ZnEt2 adsorbed on GaN(10-10), with one OH on each top Ga and one H on each top N, coverage 1.01 × 10¹⁴ cm⁻², molecular state by RPBE-D3//r²SCAN+rVV10 (remark: not checked against measurements) → E_ads (negative for stable adsorption) -0.78 eV
Sn(NMe2)4 adsorbed on fluorinated anatase TiO2(101), with 5.2 terminal F and 5.2 bridging F per nm², coverage 0.86 × 10¹⁴ cm⁻², molecular state by rev-vdW-DF2//r²SCAN+rVV10 (remark: not checked against measurements; the gap nearly closes, so it's sensitive to the cell and method; at best metastable, as a reacted form is lower in r2SCAN+rVV10) → E_ads (negative for stable adsorption) -1.20 eV
atomic N adsorbed on α-quartz SiO2(0001) with 9.7 F per nm², coverage of 0.70 nm⁻² by rev-vdW-DF2//r²SCAN+rVV10 (remark: not checked against measurements; at best metastable, as a reacted form is lower in r2SCAN+rVV10) → E_ads (negative for stable adsorption) -0.07 eV, adsorption energy E_ads, with ½ E(N2) as the adsorbate reference 5.09 eV
Ti(NMe2)4 adsorbed on bare bixbyite In2O3(111), coverage 0.56 × 10¹⁴ cm⁻², molecular state by HSE06-D3//r²SCAN+rVV10 (remark: not checked against measurements) → E_ads (negative for stable adsorption) -2.81 eV
O2 on fluorinated wurtzite ZnO(0001) (5.6 bridging F/nm²), coverage 0.92 × 10¹⁴ cm⁻², molecular state by RPBE-D3//r²SCAN+rVV10 (remark: not checked against measurements; the slab has an unscreened polarization field) → E_ads (negative for stable adsorption) -0.14 eV
RuCl4 adsorbed on the Al-terminated RuAl(100) surface pre-covered by 5.6 Cl nm⁻², A = 1.07 nm² by RPBE//rev-vdW-DF2 (remark: the same calculation in rev-vdW-DF2 missed its lab check on clean surfaces; the search may have missed a lower arrangement of the layer) → adsorption energy (negative values indicate binding) -2.48 eV, change in adsorption energy relative to the clean surface (positive = weaker binding) 3.02 eV
SF6 on clean monoclinic HfO2(001), coverage 0.95 × 10¹⁴ cm⁻², molecular state by rev-vdW-DF2//r²SCAN+rVV10 (remark: not checked against measurements; the surface is metastable, as it has a lower form) → E_ads (negative for stable adsorption) -0.24 eV
H2* on CsCl-structured RuSi(110), Ru/Si-terminated, precovered with 6.2 P nm⁻², A = 0.97 nm² by optB88-vdW//rev-vdW-DF2 (remark: the same calculation in rev-vdW-DF2 missed its lab check on clean surfaces) → adsorption energy (negative values indicate binding) -0.10 eV
Al(C2H5)3 on Al/Ni-terminated NiAl(110) + 0.6 iPr-amd/nm² precoverage, 1.64 nm² cell, iPr-amd: N,N'-diisopropylacetamidinate by rev-vdW-DF2 (remark: this method missed its lab check on clean surfaces) → adsorption energy (negative values indicate binding) -1.32 eV
Ni(CH2CHCH2)2 adsorbate on delta-Ni2Si(100) indexed with b < a < c, Ni termination, precovered with N(CH3)2 at 2.9 nm⁻², A = 1.05 nm² by r²SCAN+rVV10//rev-vdW-DF2 (remark: the same calculation in rev-vdW-DF2 missed its lab check on clean surfaces; the layer rearranges into a higher form than its reference, and a lower one may exist; an adsorbed state may be short-lived) → adsorption energy (negative values indicate binding) -1.77 eV
SiCl4 adsorbed on (112)-oriented, Si-terminated tetragonal MoSi2 after predeposition of 16.9 Si atoms per nm², A = 1.24 nm² by r²SCAN+rVV10//rev-vdW-DF2 (remark: the same calculation in rev-vdW-DF2 missed its lab check on clean surfaces; the surface itself rearranges; the layer rearranges into a lower form than its reference; the layer has a lower arrangement that the search missed) → adsorption energy (negative values indicate binding) -0.48 eV, change in adsorption energy relative to the clean surface (positive = weaker binding) -0.06 eV
GaEt3 adsorbed on bare rutile SnO2(110), coverage 0.78 × 10¹⁴ cm⁻², molecular state by RPBE-D3//r²SCAN+rVV10 (remark: not checked against measurements; its spin isn't that in which it was relaxed; partly dissociated, with a bond stretched by over 18%; the gap nearly closes, so it's sensitive to the cell and method; depends on the slab's thickness; at best metastable, as a reacted form is lower in r2SCAN+rVV10) → E_ads (negative for stable adsorption) -1.43 eV
adsorbed WOCl4 on tetragonal WSi2(112) (Si termination, 18.5 W/nm² preadsorbed), A = 1.24 nm² by RPBE//rev-vdW-DF2 (remark: the same calculation in rev-vdW-DF2 missed its lab check on clean surfaces; an adsorbed state may be short-lived; it may split as it lands; the layer is metastable) → adsorption energy (negative values indicate binding) -5.39 eV
CH3 on Si-terminated NiSi2(111) with 5.2 preadsorbed CH2CHCH2 per nm², A = 1.15 nm² by optB88-vdW//rev-vdW-DF2 (remark: the same calculation in rev-vdW-DF2 missed its lab check on clean surfaces; the surface itself rearranges; the layer has a lower arrangement that the search missed; the search may have missed a lower arrangement of the layer) → adsorption energy (negative values indicate binding) -2.28 eV, change in adsorption energy relative to the clean surface (positive = weaker binding) 0.40 eV
Hf(NMe2)4 adsorbed on bare Ge(111), with adatoms and rest atoms (2×2), coverage 0.60 × 10¹⁴ cm⁻², molecular state by RPBE-D3//r²SCAN+rVV10 (remark: the same calculation in r2SCAN+rVV10 missed its lab check) → E_ads (negative for stable adsorption) -0.97 eV
HMe-amd adsorbed on Ni/Si-terminated NiSi(010) (axes b < a < c), HMe-amd: N,N'-dimethylacetamidine by RPBE//rev-vdW-DF2 (remark: the same calculation in rev-vdW-DF2 missed its lab check) → adsorption energy (negative values indicate binding) -0.75 eV, reaction energy to form it from the gases CH4, NH3 and H2 4.57 eV
iPrOH adsorbed on Si(111), with one Cl on each top Si atom, coverage 0.87 × 10¹⁴ cm⁻², molecular state by r²SCAN+rVV10 (remark: not checked against measurements) → E_ads (negative for stable adsorption) -0.27 eV
atomic N adsorbed on amorphous Si3N4 with 4.3 F and 4.3 NH per nm², coverage of 0.86 nm⁻² by RPBE-D3//r²SCAN+rVV10 (remark: not checked against measurements; one small patch, and a learned potential made the glass; the surface is metastable, as it has a lower form; a bond of the surface opens) → E_ads (negative for stable adsorption) -2.94 eV, adsorption energy E_ads, with ½ E(N2) as the adsorbate reference 2.12 eV
enol of pentane-2,4-dione adsorbed on the clean (110) face of IrO2, coverage 0.83 × 10¹⁴ cm⁻², molecular state by r²SCAN+rVV10 (remark: this method missed its lab check; the thin slab distorts; at best metastable, as a reacted form is lower in r2SCAN+rVV10) → E_ads (negative for stable adsorption) -3.63 eV
OH adsorbed on fluorinated monoclinic ZrO2(001), with 7.5 bridging F per nm², coverage 0.93 per nm², intact by ωB97M-V//r²SCAN+rVV10 (remark: not checked against measurements) → E_ads (negative for stable adsorption) -0.97 eV
MoO2Br2 on Si-terminated Mo3Si(110) with 7.4 preadsorbed CH3 per nm², A = 1.35 nm² by rev-vdW-DF2 (remark: this method missed its lab check on clean surfaces; the surface itself rearranges; the layer rearranges into a higher form than its reference, and a lower one may exist; the layer has a lower arrangement that the search missed) → adsorption energy (negative values indicate binding) -0.42 eV
RuCl2(CO)3 adsorbed on Ru(0001) precovered with 10.1 O per nm², 1.59 nm² cell by r²SCAN+rVV10//rev-vdW-DF2 (remark: the same calculation in rev-vdW-DF2 missed its lab check on clean surfaces) → adsorption energy (negative values indicate binding) -3.16 eV
SiH3N(CH3)2 adsorbed on the Si-terminated C54-TiSi2(111) surface precovered with 8.8 Si atoms/nm², A = 1.36 nm² by RPBE//rev-vdW-DF2 (remark: the same calculation in rev-vdW-DF2 missed its lab check on clean surfaces) → adsorption energy (negative values indicate binding) 0.19 eV
(CH3)2NNH2 on Cl-precovered Mo(110) (8.0 Cl/nm²), A = 1.12 nm² by RPBE//rev-vdW-DF2 (remark: the same calculation in rev-vdW-DF2 missed its lab check on clean surfaces; the layer rearranges into a higher form than its reference, and a lower one may exist) → adsorption energy (negative values indicate binding) 0.75 eV, change in adsorption energy relative to the clean surface (positive = weaker binding) 1.37 eV
Ir(100) with adsorbed CH3CH2CH3 by optB88-vdW//rev-vdW-DF2 (remark: the same calculation in rev-vdW-DF2 missed its lab check) → adsorption energy (negative values indicate binding) -0.51 eV, formation energy referenced to gas-phase CH4 and H2 0.82 eV
Al(N(CH3)2)3 adsorbed on Al-terminated D023-ZrAl3(110) by optB88-vdW//rev-vdW-DF2 (remark: the same calculation in rev-vdW-DF2 missed its lab check) → adsorption energy (negative values indicate binding) -2.92 eV, formation energy taking Al(s), CH4(g), NH3(g) and H2(g) as the reference states 1.71 eV
SiH2I2 adsorbed on Si-terminated PtSi(011) (axes b < a < c) precovered with 3.8 CH3 per nm², A = 1.58 nm² by optB88-vdW//rev-vdW-DF2 (remark: the same calculation in rev-vdW-DF2 missed its lab check on clean surfaces) → adsorption energy (negative values indicate binding) -0.72 eV
BCl3 adsorbed on graphite(0001), coverage 0.77 × 10¹⁴ cm⁻², molecular state by rev-vdW-DF2//r²SCAN+rVV10 (remark: not checked against measurements) → E_ads (negative for stable adsorption) -0.40 eV
N(CH3)3 adsorbed on Al/Cu-terminated η2-CuAl(001) (axes b < c < a) by rev-vdW-DF2 (remark: this method missed its lab check) → adsorption energy (negative values indicate binding) -1.25 eV, reaction energy to form it from the gases CH4, NH3 and H2 1.38 eV
Al(CH3)2Cl adsorbed on Al-terminated θ-CuAl2(001) precovered with 3.8 (Cp) per nm², A = 1.83 nm² by optB88-vdW//rev-vdW-DF2 (remark: the same calculation in rev-vdW-DF2 missed its lab check on clean surfaces; the surface itself rearranges; an adsorbed state may be short-lived; the search may have missed a lower arrangement of the layer) → adsorption energy (negative values indicate binding) -1.03 eV
clean InAs(110) with adsorbed WF6, coverage 0.64 × 10¹⁴ cm⁻², molecular state by HSE06-D3//r²SCAN+rVV10 (remark: the same calculation in r2SCAN+rVV10 missed its lab check) → E_ads (negative for stable adsorption) -0.68 eV
CH3 adsorbed on the Si-terminated CoSi2(111) surface pre-covered by 5.4 Co nm⁻², A = 1.12 nm² by r²SCAN+rVV10//rev-vdW-DF2 (remark: the same calculation in rev-vdW-DF2 missed its lab check on clean surfaces; may include the slab's own magnetism; the program warned about an electronic state) → adsorption energy (negative values indicate binding) -1.99 eV, change in adsorption energy relative to the clean surface (positive = weaker binding) 0.34 eV